Computed values

Task: estimate the HISS result for a germanium dangling bond with two Si back-bonds and one Ge back-bond near the SiO2/Si0.75Ge0.25(001) interface, Si0.75Ge0.25 relaxed (0.9 Å into the Si0.75Ge0.25 from interface 1, total charge 0, reaction: Ge• + NH3 → Ge-NH2 + H) (remark: one path at one site in one model; the bonds that change differ from those named; the released atom ends up bonded, not free; not checked against measurements).
Answer: E_TS − E(DB⁰) − E(NH3, gas) 1.36 eV and final-state energy relative to the isolated neutral dangling bond and gas-phase NH3 1.24 eV

Task: estimate the DFT (r2SCAN) result for an In atom (neighbours O at 2.09, 2.10, 2.20 and 2.25 Å; H at 1.75 Å; nearest metal In at 3.18 Å; 1.75 Å from the defect) at an O vacancy holding one H (charge -1; as H on metal; the missing O was bonded to 4 In; nearest metals In at 1.6 Å, In at 2.0 Å, In at 2.3 Å, In at 2.7 Å and In at 3.8 Å) in amorphous InGaZnO_x (In/Ga/Zn molar ratio 4/1/1) (remark: such values missed their lab check, which had only other elements; a learned potential made the glass; it may ionize in a larger cell; metals trap two of the electrons, and in HSE06 such forms are almost never as stable as charge +1).
Answer: nuclear quadrupole interaction constant C_Q(¹¹⁵In) -342 MHz and quadrupolar asymmetry 0.67